underdense amorphous InGaZnO4 of density 4.75 g/cm³, O atom (neighbours Ga at 1.81 Å (which has 4 O), Zn at 1.92 Å (4 O), In at 2.12 Å (5 O); 3.58 Å from the defect) at an O vacancy holding one H (charge -1; as H on metal; the missing O was bonded to 2 In and 1 Ga; nearest metals Ga at 1.8 Å, In at 2.2 Å, Zn at 2.7 Å, Ga at 3.0 Å and In at 3.2 Å) / r²SCAN (remark: such values missed their lab check; a learned potential made the glass; it may ionize in a larger cell; metals trap two of the electrons, and in HSE06 such forms are almost never as stable as charge +1) / ¹⁷O QCC (C_Q) 4.47 MHz / electric field gradient asymmetry parameter 0.46
tetragonal Si1 Ta2 [I4/mcm, no. 140] / r²SCAN (remark: not checked against measurements) / squared Drude plasma frequency (ħω_p)² along a 11.2 eV² / ħ²ω_p² (Drude, E ∥ c) 17.1 eV²
bare Ru(0001) slab, NH3 adsorbed on a full inhibitor layer of acetic acid (bound by AcOH → C2H3O2* + ½ H2; 7.6 per nm²), surface cell area 1.57 nm², p = 10 Pa / transition-state theory on r2SCAN+rVV10 (remark: this method missed its lab check on layers' densities and losses; includes a rearrangement of the surface) / log10 of the equilibrium fractional coverage of the molecular (non-dissociated) precursor state at 250 °C, ignoring its reactions -8.2
baddeleyite-type HfO2, H_i–H_i, charge 0, atom: O with 3 Hf at 2.03 to 2.17 Å, 1.9 Å from the defect / r2SCAN ΔSCF (remark: such values missed their lab check) / O 1s binding energy shift with respect to the corresponding site in the pristine bulk -0.15 eV / O 1s core-level binding energy shift relative to the average over O sites in the perfect crystal -0.39 eV / initial-state term of ΔEB(O 1s) (defective minus perfect crystal, same site) -0.08 eV / final-state term of the O 1s CLS (referenced to the equivalent site in the defect-free bulk) -0.07 eV
otherwise clean Si(001)-2×1, reaction SiH2Cl* → SiH2* + Cl* (decomposition of an adsorbed fragment; the group's Cl moves to a surface Si atom that is three or more bonds from its site, and its Si atom bonds to a surface Si atom that is two bonds from its site) at the two atoms of one dimer (Ge-SiH2Cl and Ge-Cl), 2.36 nm² cell / RPBE//r2SCAN+rVV10 (remark: r2SCAN+rVV10 missed its lab check on barriers; a state with two lone dangling bonds may have a lower, spin-polarized form) / activation energy barrier (Ea) 0.81 eV / reverse activation barrier Ea(rev) 1.12 eV
gamma''-NbNi3 / PBEsol / lattice parameter a 3.592 Å / unit-cell edge length c 7.387 Å; vs expt.: a = 3.62, c = 7.41 Å (D022)
gaseous CF3, name: trifluoromethyl radical / ωB97M-V without VV10//ωB97X-D3(BJ) / electric dipole moment 0.27 D
bare Cu(111) slab, reaction Hf(NEtMe)4 → Hf(NEtMe)3* + NEtMe* (Hf(NEtMe)4 = tetrakis(ethylmethylamido)hafnium) at a full inhibitor layer of pyridine (bound by pyridine → C5H4N* + ½ H2; 4.7 per nm²), 1.48 nm² periodic slab model / r2SCAN+rVV10 (remark: not checked against measurements; a surface atom is drawn up, over an unknown barrier; from a constrained structure, not a true saddle) / saddle-point energy relative to the isolated reactants 3.04 eV / activation barrier relative to the adsorbed state 3.78 eV / increase in TS energy caused by the inhibitor, relative to the uninhibited surface, each at its best site 4.56 eV
SiH2Cl(ads) → SiHCl(ads) + H(ads) on Si-terminated NiSi2(111) / r2SCAN+rVV10//rev-vdW-DF2 (remark: not checked against measurements) / ΔE_rxn (species adsorbed separately) 0.06 eV
W adatom on a free-standing 1H-WS2 monolayer with a V_S2 column vacancy (top and bottom S of the same column missing), at its adsorption site / r2SCAN+rVV10 (remark: this method missed its lab check) / distance from the sheet's mid-plane 1.57 Å
gas-phase ion-pair formation e⁻ + SnH2(OMe2) → SnH(OMe2)⁺ + H⁻ + e⁻ / CCSD(T)//ωB97X-D3(BJ) (remark: not checked against measurements) / 0 K thermochemical threshold energy 7.99 eV
amorphous indium gallium zinc oxide with an atomic ratio of In:Ga:Zn = 4:2:3, O atom (bonded to 1 In and 1 Ga; 3.89 Å from the defect) at an O vacancy (charge +2; the missing O was bonded to 2 In and 2 Ga; nearest metals Ga at 2.3 Å, In at 2.3 Å, Ga at 2.6 Å, In at 2.6 Å and In at 3.4 Å) / r²SCAN (remark: not checked against measurements; a learned potential made the glass; without the cell's charged background, about 0.2 eV higher per unit of positive charge; with the core hole its sign may differ) / O 1s binding energy shift without final-state effects, relative to the O average in the defect-free film -1.31 eV / ΔEB(O 1s, initial state) with respect to the same site in the defect-free cell -0.03 eV
hydroxylated m-ZrO2(-111) at a bridging OH coverage of 4.5 nm⁻², O atom (in C2F3O2; bonded to C, and to Zr of the surface) of reacted CF3COOH (split into C2F3O2 (on Zr) and H (on O)), coverage = 0.75/nm2 / r2SCAN ΔSCF on r2SCAN+rVV10 geometries (remark: its lab check passed, but had no case like this; other products may be lower) / binding energy Eb of the oxygen 1s level with respect to the vacuum level of the surface without adsorbates (calibrated to one measured line) 537.08 eV / O 1s core-level shift with respect to the substrate line 2.42 eV / initial-state contribution to the substrate-referenced oxygen 1s binding-energy shift 1.19 eV / final-state contribution to the O 1s core-level shift relative to the substrate peak 1.23 eV
an intermediate of the gas-phase ligand exchange ScBr3 + AlI3 → ScBr2I + AlBrI2, singlet, with both the old and the new bonds / r2SCAN-D4//ωB97X-D3(BJ) (remark: not checked against measurements) / enthalpy relative to the separated reactants at 298 K -139.7 kJ mol⁻¹
monoclinic Al7 In1 N8 [Cm, no. 8], Ru_i defect, ordered alloy / r2SCAN with HSE06 band edges (remark: a lower state may be missing; less sure for a partly filled d or f shell; an unsure finite-size correction; the host's gap may be too narrow; not converged with the cell's size) / (+3/+2) level relative to the valence band maximum 0.67 eV / (+3/+2) level's depth below the conduction band minimum 3.86 eV / (+2/+1) level relative to the valence band maximum 3.30 eV / (+2/+1) level's depth below the conduction band minimum 1.23 eV
hexagonal C1 Nb2 P1 [P63/mmc, no. 194], relaxed using the r2SCAN functional / LAK / average carrier speed at the Fermi level 6.75 ×10⁵ m/s
Al(C2H5)Cl* dissociation into AlCl* and C2H5* on the Al/Sc-terminated Al3Sc(111) surface / harmonic transition-state theory on RPBE//rev-vdW-DF2 / log10 of the forward rate coefficient in s⁻¹ at 200 °C -1.0 / log10 of the forward rate coefficient in s⁻¹ at 300 °C 1.2 / log10 of the forward rate coefficient in s⁻¹ at 400 °C 2.8 / log10 of the reverse rate constant in s⁻¹ at 300 °C, per site at unit coverages 5.2
reaction Ni(CH2CHCH2)2(g) + SiH3N(CH3)2(g) → NiSi(s) + 2 CH3CHCH2(g) + HN(CH3)2(g) / optB88-vdW//rev-vdW-DF2 (remark: this method missed its lab check, putting depositions too far uphill) / electronic energy change of the reaction, ΔE -2.40 eV / Gibbs free energy of reaction at 200 °C and 1 bar partial pressure of each gas -2.94 eV / Gibbs free energy of reaction at 300 °C and 1 bar partial pressure of each gas -3.09 eV / Gibbs free energy of reaction at 400 °C and 1 bar partial pressure of each gas -3.24 eV
wurtzite GaN, (0001) film at -3% biaxial strain, lowest unconstrained path found for polarization reversal in 48 formula units / r2SCAN+rVV10 / V/N_cation at the transition state 22.12 Å^3 / c/a ratio in the transition-state geometry 1.746 / calculated energy band gap (at the transition state) 2.43 eV
clean (001) surface of C54-type TiSi2, reaction HfCpCl3 → Hf(C5H5)Cl2* + Cl* (HfCpCl3 = trichloro(cyclopentadienyl)hafnium), surface cell area 1.57 nm², p = 10 Pa / transition-state theory on r2SCAN+rVV10 (remark: this method missed its lab check on sticking probabilities; an upper limit; includes a rearrangement of the surface; no saddle was found; other bonds change too; the slab has a lower form) / log10 of the site-normalised net rate (s⁻¹) at 150 °C, parallel reactions not considered 4.1 / log10 of the site-normalised net rate (s⁻¹) at 250 °C, parallel reactions not considered 4.1 / log10 of the site-normalised net rate (s⁻¹) at 350 °C, parallel reactions not considered 4.1 / log10 of the site-normalised net rate (s⁻¹) at 450 °C, parallel reactions not considered 4.0
gaseous C6H6 (SMILES CC1=CC=C[C]1) / ωB97M-V//ωB97X-D3(BJ) (remark: not checked against measurements; a ground state's spin is unsure) / adiabatic ionization energy (AIE) 8.13 eV
Sn adatom on a free-standing 1H-WS2 monolayer with a V_S2 column vacancy (top and bottom S of the same column missing), at its adsorption site / r2SCAN+rVV10 (remark: this method missed its lab check) / distance from the sheet's mid-plane 2.44 Å
Sn(NH2)2⁻ + H dissociation channel of electron attachment to an isolated SnH(NH2)2 molecule / r2SCAN-D4//ωB97X-D3(BJ) (remark: not checked against measurements) / 0 K thermochemical threshold energy 0.98 eV
(0001) face of SiC (4H polytype) in which every outermost silicon atom carries one hydrogen atom, surface Si atom (bonded to 3 C, and to Hf of the adsorbate; 0.1 Å above the adsorbate-free surface's top heavy atom) beside the adsorbed product of the step Si-H* + HfCl4 → Si-HfCl3* + HCl, coverage = 1.02/nm2 / HSE06 ΔSCF on r2SCAN+rVV10 geometries (remark: its lab check passed, but had no case like this; the product may have lower forms) / binding energy Eb of the silicon 2p3/2 level with respect to the vacuum level of the surface without adsorbates (calibrated to one measured line) 104.93 eV / Si 2p3/2 core-level shift with respect to the substrate line -0.71 eV
gas-phase reaction SiCl3(NHEt) → SiCl3(NH2) + C2H4 / ωB97M(2)//PBE0-D3(BJ) (remark: not checked against measurements) / enthalpy of reaction at 298 K 73.3 kJ mol⁻¹
gaseous Mo(SiH3O)2I2 / PW6B95-D3(BJ)//ωB97X-D3(BJ) (remark: the singlet is spin-contaminated, so the true gap may be twice this) / singlet–triplet energy difference (singlet minus triplet) 27.3 kJ mol⁻¹
O1 Zn1, V_O defect, M_tot = 0 μ_B at q = +2, M_tot = 1 μ_B at q = +1 / HISS (remark: one charge is never the lowest (negative U); such values missed their lab check) / E_rel (q = +2, from the q = +1 geometry) 1.32 eV / Huang–Rhys factor in charge state +2, starting from the geometry of charge state +1 74 / effective vibrational energy ħΩ of the charge +2 state along the +2/+1 configuration coordinate 16 meV / effective vibrational energy ħΩ of the charge +1 state along the +2/+1 configuration coordinate 17 meV / luminescence band width at 0 K for capture of a hole by the defect with charge +1 0.43 eV
In-Ga-O in the amorphous phase (In:Ga at. ratio 1:5), O atom (bonded to 1 In and 2 Ga at 1.82 to 2.08 Å), undefected host, quenched structure no. 1 / r2SCAN with semicore states (remark: such values missed their lab check; a learned potential made the glass) / ¹⁷O QCC (C_Q) 4.79 MHz
Sr/Sn co-doped rocksalt AlN with 4.17% Sr and 4.17% Sn on the cation sites, zero stress, one Al44Sr2Sn2N48 special quasirandom structure (SQS) / LDA (remark: not checked against measurements) / lattice parameter a 4.102 Å
In-Ga-O in the amorphous phase (In:Ga at. ratio 1:1), O atom (bonded to 3 In and 1 Ga; 3.58 Å from the defect) at an O vacancy (charge 0; the missing O was bonded to 4 In; nearest metals In at 1.7 Å, In at 2.1 Å, In at 2.5 Å, In at 2.6 Å and Ga at 3.8 Å) / r²SCAN (remark: such values missed their lab check; a learned potential made the glass; includes a lasting rearrangement of the glass) / ¹⁷O QCC (C_Q) 1.38 MHz / electric field gradient asymmetry parameter 0.45
Si(100)-(2×1), with one OH and one H on each dimer, and every OH on the same side of the row, C atom (in a molecule with no bond to the surface; bonded to 2 C and N) of intact adsorbed aniline, coverage 0.85 per nm² / HSE06 ΔSCF on r2SCAN+rVV10 geometries (remark: not checked against measurements) / ΔEB(C 1s) relative to C bound to N and 2 C in aniline(g) -0.87 eV
zinc-blende BAs, Cr_i defect, charge state q = 0 / HSE06 (remark: from a small supercell, whose images affect the defect strongly) / nearest-neighbor Cr–B distance (4 B atoms) 2.09 Å / radial force constant kr between Cr and each of its 4 nearest B neighbours 3.3 eV/Å² / nearest-neighbor Cr–As distance (6 As atoms) 2.48 Å / radial force constant kr between Cr and each of its 6 nearest As neighbours 6.8 eV/Å²